According to r2SCAN, ruthenium solute at the Σ7 CSL symmetric tilt boundary (321)[-111] in fcc iridium (substituting on the most open Ir site, one solute atom per 0.83 nm²) (remark: this method missed its lab check) has a segregation energy from a substitutional site in bulk Ir (negative if bound) of 0.10 eV.
According to optB86b-vdW, the AbbA AbbA stacking of a parallel GaSe bilayer (at +2% biaxial strain, sites lettered from the bottom, anions in capitals) (remark: not checked against measurements; sensitive to the choice of valence shells) has an energy relative to AbbA BccB stacking of 78.06 meV per unit cell and an interlayer spacing between the facing atomic planes of 3.849 Å.
At the ωB97X-D3(BJ) level, the transition state of the gas-phase ligand exchange PtH(CH3)(cod) + SiH4 → PtH2(cod) + SiH3CH3 (singlet path, step 2 of 2; cod: 1,5-cyclooctadiene) shows a Pt-C distance (bond that the reaction breaks) of 2.37 Å, a Pt-C Mayer bond order (bond that the reaction breaks) of 0.31, a Si-H distance (bond that the reaction breaks) of 2.41 Å, a Si-H Mayer bond order (bond that the reaction breaks) of 0.08, a Pt-H distance (bond that the reaction forms) of 1.62 Å and a Pt-H Mayer bond order (bond that the reaction forms) of 0.74.
At the r2SCAN molecular dynamics level, the recoil ejection of S from the surface of reconstructed bare monoclinic HfO2(001) with O then replaced by S at 11.4 per nm² (kick along the outward normal to the S atom, which has 6 S-Hf bonds to the surface and lies 1.84 Å below the highest atom, 1.06 nm² cell at 0 K, one trajectory after a recoil of 10.09 eV) shows a kinetic energy of the S along the normal (at 6.99 fs) of 9.47 eV, a kinetic energy of the S along the normal (at 14.35 fs) of 8.15 eV, a kinetic energy of the S along the normal (at 21.02 fs) of 6.61 eV, a kinetic energy of the S along the normal (at 30.2 fs) of 4.61 eV, a kinetic energy of the S along the normal (at 41.37 fs) of 2.87 eV and a kinetic energy of the S along the normal (at 52.92 fs) of 1.78 eV.
According to dielectric-dependent r2SCAN hybrid on r2SCAN geometries, Ge on Al's site at the Al core of the 30° Shockley partial in AlSb in F-43m (Burgers vector 1/6⟨112⟩, line along ⟨110⟩, glide plane (111), core structure: glide set, with its core atoms paired along the line, one defect per 17.5 Å of line) (remark: the same calculation in r2SCAN missed its lab check in Si; includes the potential of a charged line, which depends on the cell) has a binding energy to the dislocation (positive if they attract, charge +1) of 0.95 eV.
According to PBEsol ΔSCF on r2SCAN+rVV10 geometries, a Ta atom (in C6H18N3Ta; bonded to 3 N, and to O of the surface) of the adsorbed product of the step O-Ta(NMe2)4* + H → O-Ta(NMe2)3* + HNMe2 (earlier: Ta(NMe2)5 binds at O-H and loses NMe2 as HNMe2) on α-cristobalite SiO2 (101) with silanol number α_OH = 4.9 nm⁻² (single silanols) (coverage 0.61 per nm²) (remark: its lab check passed, but had no case like this; its calibration, in a metal, may not carry over; the product may have lower forms; about the mean of a spin-split line; less sure for a transition metal in a compound) has a core-level Ta 4f7/2 binding energy (from the vacuum level of the adsorbate-free surface, calibrated to one measured line) of 29.36 eV.
At the HSE06 level, a vacancy of Ge next to a vacancy of Ge in zinc-blende SiGe in F-43m (an ordered alloy, net spin 0 μB at charge 0 and 1 μB at charge -1) (remark: the same atoms are lower as another defect; the spin is unsure; may be a broken-symmetry spin state; such barriers missed their lab check, and real ones can be far lower) shows a Marcus capture barrier (hole capture at charge -1) of 0.06 eV.
According to r2SCAN, Fe on C's site in WC in P-6m2 has a Bader charge of Fe of -0.23 e, a magnetic moment of Fe of 1.53 μB, a relaxation volume of 9.2 Å³, a shortest Fe-W distance of 2.32 Å and a shortest Fe-C distance of 2.82 Å.
At the binary-encounter-Bethe (BEB) theory on G0W0 levels//ωB97X-D3(BJ) level, gaseous Bi(OH)2 (name: dihydroxobismuth) (remark: not checked against measurements) shows an electron energy at the peak of the ionization cross section of 74 eV.
According to DD-PBE0 on HSE06 geometries, substitutional molybdenum on the titanium site (Mo_Ti) in rutile TiO2 (charge +1, spin 1/2, about Cs symmetry, nucleus: Mo with 6 O at 1.79 to 2.09 Å, part of the defect and with the most spin) (remark: its structure isn't quite that of the measured centre) has a net spin on the atom (in its Voronoi cell) of 0.749 electrons.
At the r2SCAN+rVV10 level, the band of the Si-N stretch of NH2 bonded to Si (mixed with the motion of the slab's own bonds; the higher in wavenumber of 2 such; one mode per cell) at the reacting site after the step N-H* + HfCl4 → N-HfCl3* + HCl on NH2/NH-terminated amorphous Si3N4 (4.3 NH2/nm², 4.3 NH/nm²) (1.2 nm² cell) (remark: not checked against measurements; one small patch, and a learned potential made the glass; the product may have lower forms) shows an infrared intensity (per cell, field normal to the surface) of 10 km/mol.
At the HSE06 level, the phosphorus-carbon pair (P_Si–C_N) in sinoite (Si2N2O) (charge -1, spin 1/2, about C1 symmetry, nucleus: N with 2 Si at 1.68 to 1.70 Å and 1 P at 1.86 Å, 1.86 Å from the atom with the most spin) (remark: this charge is never the stable one) shows a net p spin on the atom (in its PAW sphere) of 0.112 electrons.
At the r2SCAN level, the lanthanum-carbon pair (La_Al–C_Al) in α-Al2O3 (charge +2, C1 symmetry, local vibrational mode: the 3rd highest of 3, mostly of atoms other than the defect's C) (remark: its lab check passed, but had no case like this) shows a harmonic wavenumber of 1061 cm-1.
At the LAK on r2SCAN geometries level, a Zn atom (bonded to 4 O and 1 H; to 5 O without the defect; 1.69 Å from the defect) at interstitial H (charge -1; as H on metal; nearest metals Zn at 1.7 Å, Zn at 1.7 Å, Ga at 3.1 Å, Ga at 3.2 Å and Ga at 3.4 Å) in amorphous gallium zinc oxide with an atomic Ga:Zn ratio of 1:1 (remark: such values missed their lab check; a learned potential made the glass; usually not the lowest form at this charge) shows a quadrupole coupling C_Q of ⁶⁷Zn of 23.5 MHz.
According to LAK on r2SCAN geometries, an O atom (bonded to 2 Ga and 1 Zn; 1.89 Å from the defect) at interstitial H (charge +1; as a hydroxyl; nearest metals Zn at 2.3 Å, Zn at 2.4 Å, Ga at 2.5 Å, Zn at 2.5 Å and Zn at 2.5 Å) in amorphous gallium zinc oxide with an atomic Ga:Zn ratio of 1:2 (remark: such values missed their lab check; a learned potential made the glass) has a quadrupole coupling C_Q of ¹⁷O of 5.03 MHz.
According to PBEsol on HSE06 geometries, the yttrium-fluorine pair (Y_Zr–F_O) in baddeleyite (ZrO2) (charge +1, spin 1/2, on the O site with 3 Zr at a mean 2.09 Å, about C1 symmetry, nucleus: F with 2 Zr at 2.13 to 2.29 Å and 1 Y at 2.23 Å, part of the defect, 2.82 Å from the atom with the most spin) has a net spin on the atom (in its Voronoi cell) of 0.003 electrons.
According to HSE06 on r2SCAN geometries, a Ga atom (bonded to 5 O; 3.66 Å from the defect) at an O vacancy holding two H (charge +2; as one H on metal and a hydroxyl; the missing O was bonded to 3 Ga; nearest metals Ga at 1.8 Å, Ga at 2.0 Å, Ga at 2.2 Å, Ga at 3.1 Å and Zn at 3.6 Å) in amorphous gallium zinc oxide with an atomic Ga:Zn ratio of 5:1 (remark: such values missed their lab check; a learned potential made the glass) has a quadrupole coupling C_Q of ⁷¹Ga of -19.3 MHz.
At the transition-state theory with Eckart tunneling on ωB97M-V//ωB97X-D3(BJ) level, the gas-phase protolysis SnCl2 + HI → SnClI + HCl (remark: this method missed its lab check on rates; overstated, as the saddle lies below the reactants) shows a log10 of the rate constant in cm³ molecule⁻¹ s⁻¹ (100 °C, high-pressure limit) of -13.0, a log10 of the rate constant in cm³ molecule⁻¹ s⁻¹ (200 °C, high-pressure limit) of -13.0, a log10 of the rate constant in cm³ molecule⁻¹ s⁻¹ (300 °C, high-pressure limit) of -13.0 and a log10 of the rate constant in cm³ molecule⁻¹ s⁻¹ (400 °C, high-pressure limit) of -12.9.
According to r2SCAN+rVV10, one He atom in TiSi2O6 in the amorphous state (at one cell's bottleneck, in a ring of 3 Ti, 4 Si and 7 O atoms, centred 2.07 Å from the nearest atom of the undisturbed glass, closest contact He to O 2.25 Å, at the transition state) (remark: a learned potential made the glass) has a harmonic wavenumber of the guest with the glass held still (highest mode) of 460 cm-1 and a harmonic wavenumber of the guest with the glass held still (2nd highest mode) of 230 cm-1.
At the r2SCAN + T-matrix level, P on O's site in β-Ga2O3 in C2/m (threefold (two tetrahedral Ga neighbors) O site, charge -1, P relaxed off the site) (remark: not checked against measurements; the defect's scattering is probably a little low; a charged defect's resonance can depend on the cell's size) shows a lowest resonant phonon-scattering frequency (sharp or broad, from the scattering phase shifts) of 2.7 THz.
According to HSE06 on r2SCAN geometries, a Zn atom (neighbours O at 1.90, 1.91, 1.92 and 2.33 Å; nearest metal Zn at 2.76 Å; 2.14 Å from the defect) at an O vacancy (charge +2; the missing O was bonded to 1 Ga and 3 Zn; nearest metals Zn at 2.0 Å, Zn at 2.1 Å, Zn at 2.1 Å, Ga at 2.5 Å and Zn at 3.2 Å) in a-In–Ga–Zn–O with cation ratio In:Ga:Zn = 1:3:6 (remark: such values missed their lab check; a learned potential made the glass) has a quadrupole coupling C_Q of ⁶⁷Zn of 37.5 MHz and a field-gradient asymmetry η of 0.24.
At the harmonic transition-state theory on rev-vdW-DF2 level, the reaction RhCl3* → RhCl2* + Cl* on Si-terminated MnP-type RhSi(011) (axes b < a < c) precovered with 7.6 Cl per nm² (1.58 nm² cell) (remark: this method missed its lab check on clean surfaces' barriers; the layer rearranges into a higher form than its reference, and a lower one may exist; any barrier to entering the layer is left out; may be too fast, as any rise to the separated fragments isn't counted) shows a log10 of the reaction probability per collision from the gas (300 °C, if the layer doesn't block it) of 0.0.
According to r2SCAN, a Zn atom (bonded to 4 O; 3.74 Å from the defect) at interstitial H (charge +1; as a hydroxyl; nearest metals Ga at 2.6 Å, Ga at 2.6 Å, In at 2.7 Å, Zn at 2.8 Å and Ga at 2.8 Å) in a-In–Ga–Zn–O with cation ratio In:Ga:Zn = 2:3:1 (remark: not checked against measurements; a learned potential made the glass; includes a lasting rearrangement of the glass; without the cell's charged background, about 0.2 eV higher per unit of positive charge; with the core hole its sign may differ) has an initial-state Zn 1s binding-energy shift (relative to its element's mean in the defect-free film) of 0.13 eV and an initial-state Zn 1s binding-energy shift (relative to the same atom without the defect) of -0.08 eV.
According to DD-r2SCAN, substitutional nitrogen on the oxygen site (N_O) in C-type Sc2O3 (net spin 0 μB at charge +1 and 1 μB at charge 0) has a transition level above valence band (+1/0) of 2.12 eV and a transition level below conduction band (+1/0) of 4.59 eV.